| Formula | Space group | Case | Theory | Remark | Result |
|---|---|---|---|---|---|
| 1T-hafnium(IV) sulfide | P-3m1 | C_S center | DD-RSH-CAM | - | transition level above valence band (0/-2) 0.94 eV; transition level below conduction band (0/-2) 1.10 eV |
| interstitial oxygen in amorphous indium zinc oxide (In:Zn = 1:2) | - | at a site where it rests at charge 0 as a peroxide ion, with O bonded to In at 2.18 Å, In at 2.23 Å, In at 2.32 Å, and O bonded to Zn at 2.02 Å, Zn at 2.05 Å, Zn at 2.27 Å | HSE06 (relaxed in HSE06) | a learned potential made the glass; not checked against measurements, and a related check on crystals missed; one site in one model; includes a lasting rearrangement of the glass | transition level above valence band (0/-2) 1.44 eV |
| germanium (Ge) | - | Cl_i center | DD-RSH-CAM + a hydrogenic model with r2SCAN's band mass | an unsure finite-size correction; a lower state may be missing; spin-orbit coupling matters here, and is left out; too shallow, from the light mass at Γ; this method missed its lab check | transition level above valence band (+1/0) 0.71 eV; transition level below conduction band (+1/0) 0.00 eV |
| freestanding monolayer 2H-MoSe2 with O2 at the Se site | - | - | dielectric-dependent range-separated hybrid r2SCAN | such values missed their lab check | transition level above valence band (0/-1) 2.27 eV; transition level below conduction band (0/-1) 0.17 eV; transition level relative to the vacuum level (0/-1) -3.71 eV |
| monoclinic HfO2 | P21/c | interstitial Au, in its lowest form at each charge | DD-r2SCAN | a doubtful state; not checked against measurements | transition level above valence band (+1/-1) 4.27 eV; pressure coefficient of the transition level's height above the valence band (+1/-1) 7 meV/GPa; pressure coefficient of the transition level's depth below the conduction band (+1/-1) 1 meV/GPa |
| vacancy of W in free-standing monolayer WSSe (Janus 2H) | - | - | rev-vdW-DF2 | such values missed their lab check | transition level above valence band (-1/-2) 1.98 eV; transition level below conduction band (-1/-2) -0.24 eV; transition level relative to the vacuum level (-1/-2) -3.66 eV |
| argutite (germanium(IV) oxide) | - | P_i center | r2SCAN with HSE06 band edges + a hydrogenic model with r2SCAN's band mass | a lower state may be missing; the host's gap may be too narrow | transition level above valence band (+2/+1) 3.67 eV; transition level below conduction band (+2/+1) 0.09 eV; transition level above valence band (+1/0) 3.73 eV; transition level below conduction band (+1/0) 0.02 eV |
| B-ditantalum pentoxide | - | Al_i center | r2SCAN with HSE06 band edges + a polaron self-interaction correction | a lower state may be missing; the host's gap is unsure | transition level above valence band (+3/+2) 4.04 eV; transition level below conduction band (+3/+2) 0.71 eV |
| vacancy of Se beside a vacancy of Se in free-standing monolayer PdSe2 (pentagonal) | - | - | HSE06 | such values missed their lab check | transition level above valence band (-1/-2) 2.56 eV; transition level below conduction band (-1/-2) -0.35 eV; transition level relative to the vacuum level (-1/-2) -3.42 eV |
| niobium atom replacing sulfur in a free-standing 2H-WS2 monolayer | - | - | r2SCAN+rVV10+SOC | such values missed their lab check | transition level above valence band (+1/0) 0.44 eV; transition level below conduction band (+1/0) 1.27 eV; transition level relative to the vacuum level (+1/0) -5.28 eV; transition level above valence band (0/-1) 1.89 eV; transition level below conduction band (0/-1) -0.17 eV; transition level relative to the vacuum level (0/-1) -3.84 eV |
| rhombohedral IGZO (ZnInGaO4) | R3m | Li_Ga center | DD-RSH-CAM | the host's gap may be too wide | transition level above valence band (+1/0) 1.54 eV; transition level below conduction band (+1/0) 2.92 eV; transition level above valence band (0/-1) 2.05 eV; transition level below conduction band (0/-1) 2.42 eV; transition level above valence band (-1/-2) 2.98 eV; transition level below conduction band (-1/-2) 1.49 eV |
| Cl adatom on freestanding monolayer 1T-ZrS2 | - | - | r2SCAN+rVV10+SOC | such values missed their lab check | transition level above valence band (+1/-1) 0.55 eV; transition level below conduction band (+1/-1) 0.94 eV; transition level relative to the vacuum level (+1/-1) -6.20 eV |